First-principles data

Task: estimate the r2SCAN meta-GGA result for Be2ZnBaO4 (P-62c).
Answer: single-particle level of the hole polaron measured from the VBM 1.24 eV and hole self-trapping energy 0.32 eV

Task: estimate the r2SCAN+rVV10 result for NaTiCO7P (P21).
Answer: single-particle level of the hole polaron measured from the VBM 2.66 eV and hole self-trapping energy 1.323 eV

Q: What does r2SCAN meta-GGA give for α-Y2Si2O7?
A: The single-particle level of the hole polaron measured from the VBM is 2.34 eV and the hole self-trapping energy is 0.99 eV.

Task: estimate the r2SCAN meta-GGA result for Ag3YCl6 (R-3).
Answer: single-particle level of the hole polaron measured from the VBM 1.63 eV and hole self-trapping energy 0.703 eV

Task: estimate the r2SCAN meta-GGA result for In2BaF8 (C2/m).
Answer: single-particle level of the hole polaron measured from the VBM 4.17 eV and hole self-trapping energy 1.886 eV

Q: What does r2SCAN meta-GGA give for YLa3O6 (R-3)?
A: The single-particle level of the hole polaron measured from the VBM is 1.17 eV and the hole self-trapping energy is 0.47 eV.

Task: estimate the r2SCAN meta-GGA result for BiTa7O19 (P-6c2).
Answer: single-particle level of the hole polaron measured from the VBM 1.82 eV and hole self-trapping energy 0.617 eV

Task: estimate the r2SCAN+rVV10 result for KLaSiC4N8 (P21212).
Answer: single-particle level of the hole polaron measured from the VBM 1.27 eV and hole self-trapping energy 0.46 eV